DFT results

Q: What does DFT (PBEsol) give for Cl6 Co1 Sn1 [R-3] (remark: without LO-TO splitting)?
A: The highest zone-center phonon frequency is 276 cm-1.

Q: What does DFT (PBEsol) give for Ba2 Ga1 In3 O8 [P3] (remark: without LO-TO splitting)?
A: The highest zone-center phonon frequency is 833 cm-1.

Task: estimate the PET-OMat-S (machine-learned potential) result for Ge3 Ru2 [C2/c] (remark: without LO-TO splitting).
Answer: highest zone-center phonon frequency 306 cm-1

Q: What does HSE06+D3(BJ) give for C16H30Si2 [P-1] (at 1 GPa) (remark: without LO-TO splitting)?
A: The highest zone-center phonon frequency is 3174 cm-1.

Q: What does SevenNet-0 (machine-learned potential) give for Co6 Hf1 Sc4 Ta1 [I4/mmm] (remark: without LO-TO splitting)?
A: The highest zone-center phonon frequency is 205 cm-1.

Q: What does DFT (PBEsol) give for As2 Mg4 Na1 P1 [P4/mmm] (remark: without LO-TO splitting)?
A: The highest zone-center phonon frequency is 322 cm-1.

Q: What does rVV10 give for C12H9NOS2 [P21/c] (at 1 GPa) (remark: doubtful: the cell isn't fully relaxed; without LO-TO splitting)?
A: The highest zone-center phonon frequency is 3204 cm-1.

Task: estimate the r2SCAN meta-GGA result for FePd2Al3 [P4/mmm] (remark: without LO-TO splitting).
Answer: highest zone-center phonon frequency 394 cm-1

Task: estimate the SevenNet-0 (machine-learned potential) result for O10 Si3 Sr4 [I4/mmm] (remark: without LO-TO splitting).
Answer: highest zone-center phonon frequency 646 cm-1

Q: What does MACE-MPA-0 (machine-learned potential) give for Cd4 S5 Sn1 [R-3m] (remark: without LO-TO splitting)?
A: The highest zone-center phonon frequency is 249 cm-1.

Task: estimate the DFT (PBEsol) result for Cl6 K1 V1 [F-43m] (remark: without LO-TO splitting).
Answer: highest zone-center phonon frequency 344 cm-1

Task: estimate the DFT (PBEsol) result for ordered Al0.6Ga0.4N [I-4m2] (remark: without LO-TO splitting).
Answer: highest zone-center phonon frequency 808 cm-1